| compound | space group | case | measured | functional | remark | work function φ [eV] |
|---|---|---|---|---|---|---|
| C$_{3}$HfNbTa (010) surface | Imm2 | 4.5 Å thin film | - | r2SCAN | - | 3.1 |
| Ni$_{3}$Pd (100) surface | Pmmn | 6.2 Å thin film | - | LDA | - | 5.4 |
| GeNiPtSi (001) surface | P2$_{1}$ | 14.1 Å thin film | - | PW91 | - | 4.7 |
| B20 CoSi | P213 | (001) surface, 4.4 Å film | CoSi (P213): work function 4.87 eV (polycrystal) | PBE | - | 4.6 |
| ordered ZrSi$_{0.5}$Ge$_{0.5}$ (100) surface | Pmn2$_{1}$ | 11.5 Å thin film | - | r²SCAN+D3(BJ) | - | 3.5 |
| FeNi$_{2}$Pt (110) surface | Pmmm | 4.2 Å thin film | - | PBE | - | 5.1 |
| rock-salt CHf (001) surface | - | 13.8 Å thin film | CHf (Fm-3m): work function 3.4 eV | PBEsol | - | 4.1 |
| Hg$_{2}$Na (11$\bar{2}$0) surface | P6/mmm | 10.3 Å thin film | - | r²SCAN+D4+SOC | - | 3.7 |
| NbSiC2 | P63mc | (10-10) surface, 5.5 Å film | - | LDA | - | 4.2 |
| AlCu | - | thin film exposing the (001) face, thickness ≈ 13 Å, indices referred to the ordered cell, Au substituted for the outermost Cu | - | r2SCAN | - | 4.8 |
| TaWO4 | I41md | (110) surface, 4.9 Å film | - | PBEsol | - | 4.6 |
| C | - | 2D slab | - | r²SCAN+D3(BJ) | - | 4.3 |
| Co$_{2}$FeNi$_{2}$ | - | thin film exposing the (100) face, thickness ≈ 11 Å, indices referred to the ordered cell, Cu substituted for the outermost Co | - | PBEsol | - | 4.9 |
| dhcp Al (10$\bar{1}$0) surface | - | 4.9 Å thin film | Al (phase not stated): work function 4.2 eV (average over surfaces) | LDA | - | 4.0 |
| AuCuSn$_{2}$ (001) surface | Pnnm | 8.7 Å thin film | - | SCAN | - | 4.6 |
| ordered Hf$_{0.5}$Ti$_{0.5}$Si (010) surface | Pmc2$_{1}$ | 10.2 Å thin film | - | revPBE | - | 3.8 |
| HfWC | - | (11-20) film, about 8 Å thick, with V for the outermost Hf | - | PBE | - | 3.8 |
| WCrSi4 | Cmmm | (100) surface, 6.6 Å film | - | LDA | doubtful | 4.5 |
| HfZnZr (110) surface | I4mm | 11.4 Å thin film | - | PBE | - | 4.2 |
| N$_{4}$Nb$_{2}$TaZr (11$\bar{2}$0) surface | P3m1 | 6.0 Å thin film | - | r²SCAN+D3(BJ)-ATM | - | 3.9 |
| Zn3SiSe | P3m1 | sheet, 2 layers | - | r²SCAN+D3(BJ) | doubtful | 4.7 |
| TiVSi4 | P2/c | (001) surface, 6.1 Å film | - | revPBE | - | 4.1 |
| NiPdSi$_{2}$ (010) surface | P2$_{1}$/m | 3.4 Å thin film | - | PBE | - | 4.6 |
| Cu$_{2}$Ni (111) surface | Fm$\bar{3}$m | 19.0 Å thin film | - | r2SCAN | - | 5.0 |
| CrB-type CaSi (001) surface | Cmcm | 3.9 Å thin film | - | PBE+D3(BJ) | - | 2.6 |
| CoPtSi$_{2}$ (010) surface | Pmc2$_{1}$ | 17.7 Å thin film | - | PBEsol | - | 4.8 |
| H-phase AlCTi$_{2}$ (11$\bar{2}$0) surface | - | 7.7 Å thin film | - | r2SCAN | - | 3.1 |
| Al$_{9}$Nb$_{2}$Ti (100) surface | C2/m | 6.8 Å thin film | - | r²SCAN+rVV10 | - | 4.4 |
| PtSiSr (001) surface | P2$_{1}$3 | 6.5 Å thin film | - | AM05 | - | 2.9 |
| B33 NiZr (010) surface | - | 9.9 Å thin film | - | r2SCAN | - | 3.7 |
| FeB-type YNi | Pnma | (010) surface, 6.1 Å film | - | PBEsol | - | 3.5 |
| h-O$_{3}$W (11$\bar{2}$0) surface | P6/mmm | 4.9 Å thin film | O3W (phase not stated): work function 6.7 eV (approximate, oxide layer formed on WSe2) | PBEsol | - | 5.8 |